HSE06@PBE run on Ga3PAs2 (#31), (100) face, film thickness 4.0 Å finished: ionization energy = 5.8 eV